r2SCAN-D4//ωB97X-D3(BJ) gives gaseous AsH2(OMe) (name: methoxyarsine) (remark: not checked against measurements; the ion is at best metastable) an adiabatic electron affinity of -0.17 eV and an anion vertical detachment energy of 0.75 eV.
r2SCAN+rVV10 gives the reaction C (adatom) + Si (top layer) → C (top layer) + Si (adatom) (an adatom's exchange into the top layer) on 2×1-reconstructed clean Si(001) surface at +3.0% biaxial in-plane strain (in-plane supercell area 2.51 nm²) (remark: a bare dimer is flat rather than buckled in some state; on this stretched face a flat dimer may be lower) a zero-point correction to the activation barrier of -0.03 eV and a zero-point correction to the reaction energy of -0.01 eV.
rev-vdW-DF2 predicts that adsorbed BH2 on Mo(110) with preadsorbed Cl at 8.9 atoms/nm² (slab cell with a surface area of 1.12 nm²) (remark: this method missed its lab check on clean surfaces; the layer rearranges into a higher form than its reference, and a lower one may exist) has a formation energy (against BH3(g) and H2(g)) of -1.25 eV and a change in adsorption energy from the clean surface (positive if weaker) of 1.21 eV.
PBEsol gives Mn at the Σ5 (210)[001] symmetric tilt grain boundary in fcc Ir (substituting for Ir, 1.21 solute atoms per nm²) a magnetic moment of the Mn solute of 3.45 μB.
r2SCAN+rVV10 predicts that the 180° domain wall on (21-30) in wurtzite BN (an IDB* with a kink every 2½ cells, whose step moves those kinks) (remark: not checked against measurements; small changes of the gap are unreliable) has a theoretical band gap (of a single domain, on the supercell's k-mesh) of 5.7 eV, a theoretical band gap (with the walls, on the supercell's k-mesh) of 5.8 eV, a valence band edge relative to a single domain's of -0.01 eV and a conduction band edge relative to a single domain's of 0.02 eV.
B2GP-PLYP-D3(BJ)//ωB97X-D3(BJ) predicts that the vapor-phase elimination of atomic Cl from HfHCl2 to give HfHCl (remark: not checked against measurements) has a bond dissociation energy at 0 K of 5.44 eV.
CCSD(T)//PBE0-D3(BJ) predicts that the gas-phase reaction In(allyl)Me2 → InMe2 + allyl (remark: not checked against measurements; the program warned about an electronic state) has a bond dissociation enthalpy at 298 K of 208.6 kJ/mol.
r2SCAN gives an In atom (bonded to 5 O; 3.77 Å from the defect) at an O vacancy holding one H (charge +1; as H on metal; the missing O was bonded to 1 In and 3 Ga; nearest metals Ga at 2.0 Å, In at 2.3 Å, Ga at 2.4 Å, Ga at 2.9 Å and In at 3.6 Å) in amorphous indium gallium oxide with an atomic In:Ga ratio of 1:5 (remark: not checked against measurements; a learned potential made the glass; without the cell's charged background, about 0.2 eV higher per unit of positive charge; with the core hole its sign may differ) an initial-state In 1s binding-energy shift (relative to its element's mean in the defect-free film) of -0.33 eV and an initial-state In 1s binding-energy shift (relative to the same atom without the defect) of -0.06 eV.
LAK ΔSCF on r2SCAN geometries gives a Ga atom (neighbours O at 1.87, 1.93, 2.02, 2.03, 2.05 and 2.24 Å; nearest metal In at 2.83 Å) in amorphous 2:1:1 indium-gallium-zinc oxide (defect-free, melt-quenched sample 1) (remark: not checked against measurements; a learned potential made the glass) a core-level Ga 2p binding-energy shift (relative to its element's mean in the defect-free film) of -0.12 eV.
RPBE predicts that Br adatom on clean RuAl(110) (coverage of 1.00 nm⁻²) has a shortest bond from adsorbate Br to surface Ru of 2.60 Å.
PBE0-D3(BJ) gives the gas-phase reaction Ti(iBu)4 → Ti(iBu)3 + iBu a bond dissociation enthalpy at 298 K of 243.6 kJ/mol and a reaction entropy at 298 K and 1 bar of 211 J/(mol K).
transition-state theory on rev-vdW-DF2//r2SCAN+rVV10 gives the reaction [C5HF6O2]* + HfCl4 → Cl* + [C5HF6O2]HfCl3* at a full inhibitor layer of hexafluoroacetylacetone (enol) (bound by Hhfac → C5HO2F6* + ½ H2; 2.7 per nm²) on bare Cu(111) slab (supercell area 1.48 nm², p_gas = 10 Pa) (remark: not checked against measurements; a higher saddle may lie on the way; from a constrained structure, not a true saddle; the top may be a constrained point on the way into the layer; with estimated vibrations) a Arrhenius activation energy of the reaction from the adsorbed state (250 °C) of 0.69 eV, a log10 of the rate constant of the reaction from the adsorbed state in s⁻¹ (250 °C) of 6.9 and a log10 of the reaction probability per collision (250 °C) of -7.7.